1. neutral complex [Y(OH)<sub>3</sub>(H<sub>2</sub>O)<sub>4</sub>] in water, capped octahedral, singlet: B3LYP-D4/C-PCM with no outer waters highest harmonic wavenumber 3839 cm-1
2. aqueous [Ca(NH<sub>2</sub>OH)(H<sub>2</sub>O)<sub>7</sub>]²⁺ ion, square antiprismatic, singlet, ligand bound by 1 O on N, protonated at amine N; ligand, in any protonation state: hydroxylamine: B3LYP-D4/C-PCM with no outer waters highest harmonic wavenumber 3853 cm-1
3. aqueous [HfF3(H2O)5]⁺, dodecahedral, singlet: B3LYP-D4/C-PCM with no outer waters (remark: a structure keeps a stray imaginary mode) highest harmonic wavenumber 3827 cm-1
4. aqueous [Ni(C6H4O2)(OH)(H2O)3]⁻, octahedral, triplet, ligand bound by 2 phenolic O; ligand, in any protonation state: catecholate: B3LYP-D4/C-PCM with no outer waters highest harmonic wavenumber 3834 cm-1
5. aqueous [Zr(C<sub>2</sub>H<sub>6</sub>O<sub>7</sub>P<sub>2</sub>)(H<sub>2</sub>O)<sub>6</sub>]²⁺ ion, square antiprismatic, singlet, ligand bound by 2 phosphoryl O, protonated at alcohol O and phosphoryl O ×2; ligand, in any protonation state: 1-hydroxyethane-1,1-diphosphonate: B3LYP-D4/C-PCM with no outer waters highest harmonic wavenumber 3818 cm-1
6. [TiO<sub>2</sub>Cl(OH)]²⁻ anion in water, tetrahedral shape, 2S + 1 = 1: B3LYP-D4/C-PCM with no outer waters highest harmonic wavenumber 3811 cm-1
7. neutral complex [Zn(H<sub>3</sub>SiO<sub>4</sub>)<sub>2</sub>(H<sub>2</sub>O)<sub>3</sub>] in water, trigonal bipyramidal, singlet, ligand bound by 2 O, protonated at O ×6; ligand, in any protonation state: silicate: B3LYP-D4/C-PCM with no outer waters highest harmonic wavenumber 3832 cm-1
8. neutral complex [Si(C<sub>2</sub>H<sub>3</sub>O<sub>2</sub>)<sub>2</sub>(OH)<sub>2</sub>] in water, tetrahedral, singlet, ligand bound by 2 carboxyl O; ligand, in any protonation state: acetate: B3LYP-D4/C-PCM with no outer waters highest harmonic wavenumber 3801 cm-1
9. aqueous [Ru(C<sub>6</sub>H<sub>5</sub>O)(H<sub>2</sub>O)<sub>5</sub>]²⁺ ion, octahedral, doublet, ligand bound by 1 phenolic O; ligand, in any protonation state: phenolate: B3LYP-D4/C-PCM with no outer waters highest harmonic wavenumber 3797 cm-1
10. aqueous [Pd(C2H3N3)(H2O)3]²⁺, square planar, singlet, ligand bound by 1 ring N, protonated at ring N; ligand, in any protonation state: 1,2,4-triazole: B3LYP-D4/C-PCM with no outer waters highest harmonic wavenumber 3774 cm-1
11. [MoO<sub>2</sub>(C<sub>2</sub>O<sub>4</sub>)(OH)(H<sub>2</sub>O)]− in water, distorted octahedral, singlet, ligand bound by 2 carboxyl O; ligand, in any protonation state: oxalate: B3LYP-D4/C-PCM with no outer waters highest harmonic wavenumber 3833 cm-1
12. aqueous [Hf(HO2)(OH)3(H2O)2], distorted pentagonal bipyramidal, singlet, ligand bound by 1 O and 1 OH, protonated at coordinated O; ligand, in any protonation state: peroxide: B3LYP-D4/C-PCM with no outer waters highest harmonic wavenumber 3852 cm-1
13. aqueous [Se(OH)3]⁺, trigonal pyramidal, singlet: B3LYP-D4/C-PCM with no outer waters highest harmonic wavenumber 3661 cm-1
14. aqueous [Ru(SO4)(OH)(H2O)4], octahedral, doublet, ligand bound by 1 sulfuryl O; ligand, in any protonation state: sulfate: B3LYP-D4/C-PCM with no outer waters highest harmonic wavenumber 3790 cm-1
15. neutral complex [Sb(C<sub>5</sub>H<sub>7</sub>O<sub>2</sub>)(OH)<sub>2</sub>] in water, seesaw, singlet, ligand bound by 2 carbonyl O; ligand, in any protonation state: acetylacetonate: B3LYP-D4/C-PCM with no outer waters highest harmonic wavenumber 3769 cm-1
16. [VF<sub>7</sub>]²⁻ anion in water, pent. bipyramidal, mult. = 1: B3LYP-D4/C-PCM with no outer waters highest harmonic wavenumber 591 cm-1
17. aqueous [Si(C2H3O2)2(OH)3]⁻, trigonal bipyramidal, singlet, ligand bound by 2 carboxyl O; ligand, in any protonation state: acetate: B3LYP-D4/C-PCM with no outer waters highest harmonic wavenumber 3818 cm-1
18. neutral complex [Mn(HPO<sub>4</sub>)(H<sub>2</sub>O)<sub>5</sub>] in water, octahedral, sextet, ligand bound by 1 phosphoryl O, protonated at phosphoryl O; ligand, in any protonation state: phosphate: B3LYP-D4/C-PCM with no outer waters highest harmonic wavenumber 3832 cm-1
19. aqueous H<sub>2</sub>PO<sub>2</sub>⁻ ion, singlet; ligand, in any protonation state: hypophosphite: B3LYP-D4/C-PCM with no outer waters highest harmonic wavenumber 2377 cm-1
20. neutral complex [CoCl<sub>3</sub>(H<sub>2</sub>O)<sub>3</sub>] in water, S = 0 state in an octahedral environment: B3LYP-D4/C-PCM with no outer waters highest harmonic wavenumber 3782 cm-1
21. aqueous [Ce(NO<sub>3</sub>)(H<sub>2</sub>O)<sub>8</sub>]²⁺ ion, capped square antiprismatic, doublet, ligand bound by 1 O; ligand, in any protonation state: nitrate: B3LYP-D4/C-PCM with no outer waters highest harmonic wavenumber 3840 cm-1
22. neutral complex [Sn(C<sub>2</sub>H<sub>6</sub>O<sub>7</sub>P<sub>2</sub>)(H<sub>2</sub>O)<sub>3</sub>] in water, roughly square pyramidal, singlet, ligand bound by 2 phosphoryl O, protonated at alcohol O and phosphoryl O ×2; ligand, in any protonation state: 1-hydroxyethane-1,1-diphosphonate: B3LYP-D4/C-PCM with no outer waters highest harmonic wavenumber 3840 cm-1
23. aqueous [Nb(O2)2(OH)(H2O)3], distorted dodecahedral, singlet, ligand bound by 4 O; ligand, in any protonation state: peroxide: B3LYP-D4/C-PCM with no outer waters highest harmonic wavenumber 3820 cm-1
24. aqueous [Ce(SO4)2(H2O)6]⁻, tricapped trigonal prismatic, doublet, ligand bound by 3 sulfuryl O; ligand, in any protonation state: sulfate: B3LYP-D4/C-PCM with no outer waters highest harmonic wavenumber 3839 cm-1